Task: estimate the r2SCAN result for an O atom (bonded to 1 Ga and 2 Zn; 3.45 Å from the defect) at interstitial H (charge +1; as a hydroxyl; nearest metals Zn at 2.4 Å, Zn at 2.4 Å, Ga at 2.7 Å, In at 2.9 Å and Zn at 3.4 Å) in InGaZnO4 (amorphous, low density, 4.75 g/cm³) (remark: such values missed their lab check; a learned potential made the glass).
Answer: ¹⁷O NMR quadrupolar coupling parameter C_Q 4.82 MHz and electric field gradient asymmetry parameter 0.41